First-principles data

ordered Sn0.5Ge0.5(10-10) slab (No. 186), 11.2-Å-thick slab passivated with hydrogen; PBEsol; ionization potential 4.37 eV